Calculated properties

## Cs3YF6 in Fm-3m
HSE06 results
theoretical bandgap: 7.8 eV

## Co1 Zr3 in #63
r2SCAN results
theoretical density: 6.93 g/cc
ΔE vs. competing phases: 24 meV atom⁻¹
atomisation energy per atom: 5.58 eV/atom
electronic density of states at the Fermi level N(EF): 0.98 per eV per atom
expt.: density = 7.07 g/cm³ (PuBr3 (BRe3) type)

## Br6 Hg2 Na1 Ta1 in #225
r²SCAN+rVV10 results
average volume per atom: 31 A^3/atom

## Li5 O4 in #12
r²SCAN+rVV10 results
remark: the magnetic order is undecided
highest magnetic moment on any atom: 0.45 μ_B
net magnetization: 0.15 T
energy change from FM to the most stable non-FM ordering: 0.0 meV per magnetic atom

## Sr2FeRuO6 in C2/m
r2SCAN results
highest magnetic moment on any atom: 3.77 μ_B
net magnetization: 0.00 T
energy change from FM to the most stable non-FM ordering: -58 meV per magnetic atom

## F2 Hg1 O4 Zr2 in #12
r²SCANh results
net spin moment: 0.0 μB/atom

## As2 S1 in #11
HSE06 results
theoretical smallest valence-to-conduction band separation at the same k-point: 0.40 eV

## Rb2O2 in Pnma
r2SCAN results
theoretical density: 4.01 g/cc
ΔE vs. competing phases: 31 meV atom⁻¹
atomisation energy per atom: 2.89 eV/atom
expt.: Rb2O2 (orthorhombic, Immm): density = 3.8 g/cm³ (298 K)